Calculated properties

Q: What does r2SCAN meta-GGA give for SrMgAsF (P4/nmm, no. 129) (calculated at 600 K)?
A: The lattice contribution to the thermal conductivity parallel to a is 3.2 W m⁻¹ K⁻¹, the b-axis lattice thermal conductivity is 3.2 W m⁻¹ K⁻¹ and the κ_L along c is 1.4 W m⁻¹ K⁻¹.

Q: What does r2SCAN+rVV10 give for Sr3AsP (P21/c, no. 14) (calculated at 300 K)?
A: The lattice contribution to the thermal conductivity parallel to a is 1.7 W m⁻¹ K⁻¹, the b-axis lattice thermal conductivity is 1.3 W m⁻¹ K⁻¹ and the κ_L along c is 1.6 W m⁻¹ K⁻¹.

Task: estimate the r2SCAN+rVV10 result for SnSb4Te7 (P-3m1, no. 164) (calculated at 300 K).
Answer: lattice contribution to the thermal conductivity parallel to a 1.6 W m⁻¹ K⁻¹ and b-axis lattice thermal conductivity 1.6 W m⁻¹ K⁻¹

Task: estimate the r2SCAN meta-GGA result for double perovskite NaLa2RuO6 (calculated at 600 K).
Answer: lattice contribution to the thermal conductivity parallel to a 1.7 W m⁻¹ K⁻¹, b-axis lattice thermal conductivity 1.6 W m⁻¹ K⁻¹ and κ_L along c 1.6 W m⁻¹ K⁻¹